## RuRh2Al3 [P4/mmm], neutral Rh-on-Ru antisite, 24-atom cell, from the pure elements
DFT-PBEsol results
ΔE_f: -1.0 eV

## Sc3Ir2NiSn3 [P-62m, hexagonal]
DFT-PBEsol results
ΔH_f: -0.8 eV atom⁻¹

## MgB2C2 [Pnnm, orthorhombic], neutral B monovacancy, 60-atom cell
HSE12s results
calculated largest E_g near the Fermi energy: 0.974 eV
calculated E_gap (HOMO-LUMO): 0.974 eV
total spin moment m_s of the cell: 1 Bohr magnetons
largest local spin magnetic moment μ_spin: 0.297 Bohr magnetons

## Ru3PtPd2Si3 [Pm, monoclinic], neutral antisite Ru on the Si sublattice (site 3 of 3), 36-atom cell
DFT-PBEsol results
density of states N(E) averaged over approximately E_F ± 0.4 eV: 0.709 states/eV per atom

## MnAu5Cu2 [Pbam, orthorhombic], neutral antisite Cu on the Au sublattice (site 3 of 3), 32-atom cell, from the pure elements
DFT-r2SCAN results
ΔE_f: 0.2 eV

## AlB2PAs2 [Imm2, orthorhombic]
HLE17 results
harmonic average of the effective mass of holes over crystal directions: 0.286 mₑ

## Ag3Al5 [P3m1, trigonal], Al-site Zn (site 6 of 10), 10% Zn
DFT-HSE06 results
density of states N(E) averaged over approximately E_F ± 0.4 eV: 0.280 states/eV per atom

## V2WRh [P4/mmm, tetragonal], (110) surface, 4.3 Å film
HISS+SOC results
calculated E_g: 0.0 eV

## CdFe2O4 [I41/amd, tetragonal], neutral O monovacancy, 28-atom cell
CAM-B3LYP results
remark: doubtful: the result may have an error that comes from the set-up or the analysis
calculated largest E_g near the Fermi energy: 3.730 eV
calculated E_gap (HOMO-LUMO): 3.730 eV
expt.: undoped CdFe2O4 (Fd-3m): band gap = 2.3 eV

## Hg3Mg2S4Se [Imm2, orthorhombic]
r2SCAN-L results
remark: doubtful: it includes the strain energy of another functional's geometry
ΔH_f: -0.6 eV atom⁻¹

## MgZn3O4 [P21/m], neutral O vacancy (next to 6 Zn), 32-atom cell, from the pure elements
DFT-HSE06 results
remark: doubtful: it includes the strain energy of another functional's geometry
ΔE_f: 4.5 eV

## ZrTe2 [C2/m, monoclinic]
HSE06+D3(BJ) results
density of states N(E) averaged over approximately E_F ± 0.4 eV: 0.205 states/eV per atom

## Pt2PdCu3 [P4/mmm, tetragonal]
MACE-MPA-0 (machine-learned potential) results
B_0: 158 GPa

## CoCu3Al4 [P4/mmm], (110) surface, 6.2 Å film
WC results
density of states N(E) averaged over approximately E_F ± 0.2 eV: 0.359 states/eV per atom
spin polarisation near the Fermi level: -14.21 %
largest local spin magnetic moment μ_spin: 0.450 Bohr magnetons

## TaSn2S4Se2 [P-3m1, trigonal], neutral Sn interstitial, 36-atom cell
DFT (LDA) results
density of states N(E) averaged over approximately E_F ± 0.4 eV: 0.274 states/eV per atom

## La2CoAg [P21/m, monoclinic], (010) surface, 8.9 Å film
DFT-PBEsol results
surface energy σ: 0.8 J m-2

## MoNi9Al2 [P4/mmm, tetragonal], Ni-site Zn (site 3 of 4), 1 in 36
DFT-PBEsol results
substitution energy E_sub: 0.2 eV

## LaPd2Al4Si [P4/nmm], neutral Si vacancy, 32-atom cell
DFT-r2SCAN results
average outward relaxation of the first-neighbor shell around the defect: 0.032 Å
maximum host-atom displacement: 0.138 Å

## CsVMo2O8, (10-10)-oriented film, about 15 Å thick
HISS results
calculated E_g: 2.2 eV

## Ca6IrAg5 [C2/m, monoclinic], Ag-site Cd (next to 8 Ca), 1 in 15
mBEEF results
density of states N(E) averaged over approximately E_F ± 0.4 eV: 0.580 states/eV per atom

## Na2H4BO4Cl [P4/nmm], Br substituting for Cl, 1 in 4
DFT-r2SCAN results
lattice parameter a: 7.275 Å
lattice constant c: 4.803 Å
average nearest-neighbor distance at the 4-coordinate dopant site: 2.352 Å
per-atom volume change ΔV/V_0: 1.585 %

## Sr4SSe3 [P2/c], neutral Sr vacancy (next to 1 S and 5 Se), 32-atom cell
BEEF-vdW results
remark: doubtful: the moment doesn't fit the electron count, so bands are partly filled on this k-mesh
total spin moment m_s of the cell: 1.656 Bohr magnetons
largest local spin magnetic moment μ_spin: 0.177 Bohr magnetons

## Mg5ZnN4 [Pmmn, orthorhombic], N-site As (6-fold site), 1 in 16
SCAN results
remark: doubtful: it includes the strain energy of another functional's geometry
substitution energy E_sub: 1.9 eV

## CdAt2 [R-3m]
HSE06+D3(BJ) results
calculated largest E_g near the Fermi energy: 2.137 eV
calculated E_gap (HOMO-LUMO): 2.137 eV